Fe5Pt2PdNi2 (Pmmm), (110)-oriented surface, thickness t = 4.3 Å / DFT (r2SCAN) / DOS near EF (about ±0.2 eV) 0.714 states/eV per atom / spin polarization near EF -71.24 % / maximum local spin moment 3.234 μB
Ti3B4 (Immm), Br_{B} (3-fold site), 25% Br doping / hybrid DFT (HSE06) / DOS near EF (about ±0.4 eV) 0.233 states/eV per atom
γ-sodium molybdate, neutral V_{Mo}, calculated in a cell of 28 atoms / hybrid DFT (HSE06) / mean outward relaxation of the nearest neighbours around the defect -0.723 Å / largest displacement of a host atom 1.796 Å
CoPt2 (I4/mmm), (110)-oriented surface, thickness t = 9.6 Å / HSE03 (remark: doubtful: it includes the strain energy of another functional's geometry) / surface energy σ 1.97 J m⁻²